Computed values

Q: What does B3LYP-D4/C-PCM give for the third intermediate in the aqueous cleavage of the Sn-O bond of Sn(CH3)(OH)2-OSn(OH)2CH3 (a cluster model of a tin-oxo resist) by HF2⁻ with NH4⁺ (3 further explicit waters, etchant at 1 mol/L, its parts already together, a path on which the metal first binds the new group; at this point: with the bond whole and a new group other than water on the metal)?
A: The d(Sn–O) for the bond to the leaving group is 2.235 Å.

Task: estimate the PBE0-D3(BJ) result for gaseous Sn(OH)3.
Answer: d(Sn-O), centre to ligand 1.972 Å, intrinsic atomic orbital (IAO) charge of the central Sn atom 1.38 e and Bader partial charge on the Sn centre 1.81 e

Q: What does B3LYP-D4/C-PCM give for the second intermediate in the aqueous cleavage of the Sn-O bond of Sn(OH)3-OSn(OH)3 (a cluster model of SnO2) by two HF (3 further explicit waters, etchant at 1 mol/L, its parts already together, a path on which the metal first binds the new group; at this point: with the bond whole and a new group other than water on the metal)?
A: The d(Sn–O) for the bond to the leaving group is 2.126 Å.

Task: estimate the B3LYP-D4/C-PCM result for the third intermediate in the aqueous cleavage of the Sn-O bond of Sn(OH)3-OGa(OH)2(H2O) (a cluster model of an oxide of In, Ga, Zn or Sn, such as IGZO or ITO) by H2O2 (keeping its O-O bond) (3 further explicit waters, etchant at 1 mol/L, a path on which the metal first binds the new group; at this point: with the bond whole and a new group other than water on the metal).
Answer: d(Sn–O) for the bond to the leaving group 2.715 Å

Q: What does B3LYP-D4/C-PCM give for the second transition state in the aqueous cleavage of the Sn-O bond of Sn(OH)3-OSn(OH)3 (a cluster model of SnO2) by HF (2 further explicit waters, etchant at 1 mol/L, a path on which the metal first binds the new group; at this point: Sn-O breaks)?
A: The d(Sn–O) for the bond to the leaving group is 3.335 Å and the imaginary frequency (absolute value) is 55 cm-1.

Q: What does B3LYP-D4/C-PCM give for the third transition state in the aqueous cleavage of the Sn-O bond of Sn(OH)3-OSn(OH)3 (a cluster model of SnO2) by two HF (3 further explicit waters, etchant at 1 mol/L, its parts already together, a path on which the metal first binds the new group; at this point: Sn-O breaks)?
A: The d(Sn–O) for the bond to the leaving group is 3.162 Å and the imaginary frequency (absolute value) is 78 cm-1.

Q: What does B3LYP-D4/C-PCM give for the transition state in the aqueous cleavage of the Sn-O bond of Sn(OH)3-OSn(OH)3 (a cluster model of SnO2) by acid hydrolysis with H3O⁺ (4 further explicit waters, etchant at 1 mol/L, hydrolysis; at this point: Sn-O breaks)?
A: The d(Sn–O) for the bond to the leaving group is 2.989 Å and the imaginary frequency (absolute value) is 81 cm-1.

Task: estimate the ωB97X-D3(BJ) result for gaseous Sn(OMe)2⁻ (doublet, anion of: dimethoxotin).
Answer: center–ligand internuclear distance R(Sn–O) 2.072 Å and O–Sn–O interatomic angle 94 degrees

Q: What does B3LYP-D4/C-PCM give for the third transition state (TS3) in the mechanism by which H₃PO₄ breaks the Sn–O bond of Sn(OH)₃-OSn(OH)₃ (a cluster representing SnO₂) in water (3 further explicit waters, etchant at 1 mol/L, a path on which the metal first binds the new group; at this point: Sn-O breaks)?
A: The d(Sn–O) for the bond to the leaving group is 3.356 Å and the imaginary frequency (absolute value) is 76 cm-1.

Q: What does B3LYP-D4/C-PCM give for the second intermediate in the aqueous cleavage of the Sn-O bond of Sn(OH)3-OSn(OH)2CH3 (a cluster model of a tin-oxo resist) by HF with H3O⁺ (3 further explicit waters, etchant at 1 mol/L, its parts already together, a path on which the metal first binds the new group; at this point: with the bond whole and a new group other than water on the metal)?
A: The d(Sn–O) for the bond to the leaving group is 2.211 Å, the new-bond length d(Sn–F) is 2.012 Å and the angle of the new bond relative to the bond to the leaving group is 173 degrees.

Task: estimate the B3LYP-D4/C-PCM result for the second transition state in the aqueous cleavage of the Sn-O bond of Sn(OH)2F-OSn(OH)3 (a cluster model of SnO2) by F⁻ (3 further explicit waters, etchant at 1 mol/L, a path on which the metal first binds the new group; at this point: Sn-O breaks).
Answer: d(Sn–O) for the bond to the leaving group 3.119 Å and imaginary frequency (absolute value) 59 cm-1

Q: What does B3LYP-D4/C-PCM give for the transition state in the aqueous cleavage of the Sn-O bond of Sn(OH)2F-OSn(OH)3 (a cluster model of SnO2) by water (3 further explicit waters, in pure water, hydrolysis; at this point: Sn-O breaks)?
A: The d(Sn–O) for the bond to the leaving group is 3.129 Å and the imaginary frequency (absolute value) is 62 cm-1.

Task: estimate the ωB97X-D3(BJ) result for gaseous Sn(O)Me (name: methyloxotin).
Answer: distance between the tin and oxygen atoms 1.933 Å, distance between the tin and carbon atoms 2.180 Å and θ_C-Sn-O 95 degrees